Simulation summary

## Sc4Cr2Si3C3 (C2/c)
r²SCAN results
first-neighbor distance r(Cr–C): 2.02 angstrom
first-neighbor distance r(Sc–C): 2.24 angstrom
distance between nearest silicon atoms: 2.41 angstrom

## CaCo2BP (I4mm, no. 107)
HSE06 results
calculated energy gap: 0.0 eV

## Ca-Mg-Pt compound Ca2MgPt2 (Immm, no. 71)
r²SCAN results
CIE 1976 lightness: 73
a* value: 9
CIE 1976 b* coordinate: 8
C*: 13

## epsilon-tricopper antimonide
r²SCAN results
principal component of the electric field gradient at the antimony site: 9.51 ×10²¹ V/m²
asymmetry parameter η of the Sb EFG tensor: 0.44
Sb NQCC (absolute value): 125 MHz
highest Sb NQR frequency: 36.1 MHz

## DyPd2Ge2 (dysprosium palladium germanide) (I4/mmm, no. 139)
r²SCAN results
imaginary part of the interband dielectric function at 0.5 eV: 36
imaginary part of the interband dielectric function at 0.75 eV: 34
imaginary part of the interband dielectric function at 1 eV: 25
imaginary part of the interband dielectric function at 1.25 eV: 18
imaginary part of the interband dielectric function at 1.5 eV: 14
imaginary part of the interband dielectric function at 2 eV: 9.6

## Li2NiW2O8 (lithium nickel tungsten oxide) (P-1, no. 2)
r²SCAN+U results
electron effective mass: 5.90 m0

## NaPb2NpTe4 (sodium lead neptunium telluride) (P2/m, no. 10)
r²SCAN+rVV10 results
first-neighbor distance r(Np–Te): 3.14 angstrom
first-neighbor distance r(Na–Te): 3.19 angstrom
first-neighbor distance r(Pb–Te): 3.23 angstrom

## Zn-Ga compound Zn2Ga (Cmcm, no. 63)
r²SCAN results
maximum ρλ over the transport axes: 11.5 ×10⁻¹⁶ Ω m²

## La-Cu-Al compound La2Cu3Al (P6_3/mmc, no. 194)
r²SCAN results
Cu NQCC (absolute value): 5.06 MHz
highest Cu NQR frequency: 2.59 MHz
principal component of the electric field gradient at the aluminum site: 0.35 ×10²¹ V/m²
asymmetry parameter η of the Al EFG tensor: 0.00
Al NQCC (absolute value): 1.24 MHz
highest Al NQR frequency: 0.372 MHz

## Zr2O (zirconium oxide) (P312, no. 149)
r²SCAN results
G-modulus: 83.5 GPa
Young's modulus (Y): 214 GPa
Poisson coefficient: 0.28
volumetric mass density: 6.86 g/cc
bulk modulus under hydrostatic loading: 164 GPa
elastic anisotropy (universal index): 0.31

## C19H14IN (P-1, no. 2)
r²SCAN+rVV10 results
first-neighbor distance r(C–H): 1.08 angstrom
distance between nearest carbon atoms: 1.37 angstrom
first-neighbor distance r(C–N): 1.37 angstrom
first-neighbor distance r(C–I): 2.10 angstrom

## TiCr3Ge2C2 (P3m1, no. 156)
r²SCAN results
plasma frequency ωp: 3.35 eV
rms electron group velocity at EF: 3.22 ×10⁵ m/s
interconnect figure of merit ρλ: 16.4 ×10⁻¹⁶ Ω m²
lowest Drude plasma frequency: 2.46 eV
largest principal value of ωp: 3.72 eV
ρλ product along the best axis: 13.0 ×10⁻¹⁶ Ω m²

## LaRh6SiSb3 (P-6m2)
r²SCAN results
average Bader charge of La: 1.53 e
average Bader charge of Rh: -0.48 e
average Bader charge of Si: 0.78 e
average Bader charge of Sb: 0.19 e

## Cs2MgZnCl6 (cesium magnesium zinc chloride) (R-3m, no. 166)
HSE06 results
calculated energy gap: 5.0 eV

## Ba6In2O (barium indium oxide) (Fm-3m, no. 225)
r²SCAN results
imaginary part of the interband dielectric function at 0.5 eV: 27
imaginary part of the interband dielectric function at 0.75 eV: 23
imaginary part of the interband dielectric function at 1 eV: 19
imaginary part of the interband dielectric function at 1.25 eV: 17
imaginary part of the interband dielectric function at 1.5 eV: 15
imaginary part of the interband dielectric function at 2 eV: 10

## ScTiCoRu (P4mm)
r²SCAN results
average interband contribution to Im(ε) in the 800–2500 nm range: 28

## BaAgMnSe3 (barium silver manganese selenide) (P2_1/m, no. 11)
r²SCAN results
first-neighbor distance r(Mn–Se): 2.50 angstrom
first-neighbor distance r(Ag–Se): 2.61 angstrom
first-neighbor distance r(Ba–Se): 3.28 angstrom

## BiCu2VO6 (P-1)
r²SCAN results
effective density of states at the valence band edge at room temperature: 1.4e+20 cm⁻³
splitting between the top valence band and the next same-spin band: 0.00 eV
energy separation between the spin-up and spin-down valence-band maxima: 0.03 eV

## Pd-In-Sn compound Pd12InSn3 (P4/mmm, no. 123)
r²SCAN results
number of electrons in occupied 4d states per Pd atom: 9.4
normalized first moment of the occupied Pd 4d projected density of states about EF: -2.58 eV
number of electrons in occupied 5s states per In atom: 1.1
normalized first moment of the occupied In 5s projected density of states about EF: -5.82 eV
number of electrons in occupied 5p states per In atom: 1.9
normalized first moment of the occupied In 5p projected density of states about EF: -3.57 eV

## Sc2Rh4Ir2C (scandium rhodium iridium carbide) (I4/mmm, no. 139)
r²SCAN results
electronic density of states N(EF) with SO coupling: 0.49 per eV per atom
cohesive energy per atom with spin-orbit coupling (SOC): 6.17 eV/atom

## Sr-Zn-Ga compound Sr2ZnGa3 (Fmmm, no. 69)
r²SCAN results
CIE 1976 lightness: 77
a* value: 5
CIE 1976 b* coordinate: 31
C*: 32

## HgCd5Cl12 (mercury cadmium chloride) (C2/m, no. 12)
r²SCAN+rVV10 results
first-neighbor distance r(Cd–Cl): 2.64 angstrom
first-neighbor distance r(Hg–Cl): 2.68 angstrom

## Sr-Pd-Au-Al compound Sr2PdAu3Al4 (P-4m2, no. 115)
r²SCAN results
remark: metallic, and in good metals electrons carry most of the heat
electron thermal conductivity ke at room temperature (WF law): 29 W m-1 K-1
Pugh's ratio B/G: 2.92
longitudinal wave speed cL: 3.95 km/s
S-wave velocity VS: 1.91 km/s
average acoustic velocity: 2.15 km/s
T_Debye: 232 K
minimum lattice contribution to the thermal conductivity: 0.57 W m-1 K-1

## Li2TlVSe4 (lithium thallium vanadium selenide) (I-42m, no. 121)
r²SCAN with spin–orbit coupling results
spin-splitting energy ΔE (VB): 1 meV
α (VB spin splitting): 0.10 eV Å
spin splitting of the conduction band: 0.00 meV